Simulation summary

the Co-Ni-Al compound CoNiAl₂ [P4/mmm, #123] (external pressure of 6 GPa) was studied in EAM (force field), where its V/N equals 13 Å³/atom.